Calculated properties

MgZrRhPt (F-43m) by r2SCAN => theoretical band gap 0.0 eV
W<sub>3</sub>TiTl<sub>2</sub>O<sub>12</sub> (R-3m, rhombohedral) by r2SCAN => theoretical band gap 3.0 eV
NaNb<sub>2</sub>O<sub>8</sub>As (P2<sub>1</sub>/c, monoclinic) by HSE06 => theoretical band gap 4.5 eV
IrAu8 (I4/mmm) by r2SCAN => theoretical band gap 0.0 eV
MnYbSi<sub>2</sub>O<sub>7</sub> (C2, monoclinic) by HSE06 => theoretical band gap 2.6 eV
CuCsIF (P3m1, trigonal) by HSE06 => theoretical band gap 3.0 eV
CaPb2TeO6 (P21/c) by HSE06 => theoretical band gap 4.3 eV
Cr<sub>4</sub>BaSb<sub>2</sub>O<sub>12</sub> (I4/m, tetragonal) by HSE06 => theoretical band gap 4.7 eV
rhombohedral ordered K0.5Li0.5CaCl3 (R3) by HSE06 => theoretical band gap 7.0 eV
C13H8Cl2O (C2/c) by HSE06 => theoretical band gap 3.7 eV
TcK<sub>2</sub>BrCl<sub>5</sub> (I4mm, tetragonal) by HSE06 => theoretical band gap 3.1 eV
NaTiCl2F2 (C2/c) by HSE06 => theoretical band gap 3.5 eV
Bi<sub>2</sub>Ba<sub>2</sub>O<sub>2</sub>Se<sub>3</sub> (C2/m, monoclinic) by GW (G0W0 from r2SCAN) => theoretical band gap 2.2 eV
Pu<sub>2</sub>LiNaBr<sub>8</sub> (P2/m, monoclinic) by HSE06 => theoretical band gap 3.4 eV
CaAgRb<sub>2</sub>F<sub>6</sub> (P4/mmm, tetragonal) by HSE06 => theoretical band gap 0.0 eV
PaBaBr<sub>6</sub> (C2/m, monoclinic) by HSE06 => theoretical band gap 3.2 eV
NiBaSbH<sub>2</sub> (P6<sub>3</sub>/mmc, hexagonal) by HSE06 => theoretical band gap 0.0 eV
NiCe<sub>2</sub>S<sub>4</sub> (P2<sub>1</sub>/m, monoclinic) by HSE06 => theoretical band gap 0.0 eV
hexagonal Laves phase V<sub>2</sub>Zr by r2SCAN => theoretical band gap 0.0 eV [lab value: V2Zr (Fd-3m): band gap 0 eV (a metal, no gap)]
C16H30N4O2S2 (P-1) by HSE06 => theoretical band gap 3.8 eV
ZnCeF<sub>6</sub> (R-3, rhombohedral) by r2SCAN => theoretical band gap 2.4 eV
Pd6AgGa (P4/mmm) by r2SCAN => theoretical band gap 0.0 eV
Ca2LaNbO6 (R3) by HSE06 => theoretical band gap 5.3 eV
PaLaCa<sub>2</sub>S<sub>6</sub> (R3, rhombohedral) by HSE06 => theoretical band gap 3.4 eV
Y2AuZn4Ga3 (P-4m2) by r2SCAN => theoretical band gap 0.0 eV
Mn<sub>2</sub>TlRb<sub>2</sub>Cl<sub>7</sub> (I4/mmm, tetragonal) by HSE06 => theoretical band gap 5.4 eV
CuFr<sub>2</sub>O<sub>2</sub> (I4/mmm, tetragonal) by HSE06 => theoretical band gap 0.0 eV
GdLiO<sub>2</sub> (Pnma, orthorhombic) by HSE06 => theoretical band gap 6.0 eV
PbScO2F (P4mm) by r2SCAN => theoretical band gap 3.0 eV
RaSrBiFeO6 (F-43m) by HSE06 => theoretical band gap 1.1 eV
Nb<sub>2</sub>NiO<sub>6</sub> (P1, triclinic) by r2SCAN+U => theoretical band gap 2.3 eV [lab value: Nb2NiO6 (columbite-type orthorhombic, Pbcn): band gap 2.2 eV]
Gd3Ni2Hg2 (Cmmm) by r2SCAN => theoretical band gap 0.0 eV